First-principles data

HSE06 hybrid DFT gives Ge7S5SeTe in R3m a calculated band gap of 0.4 eV.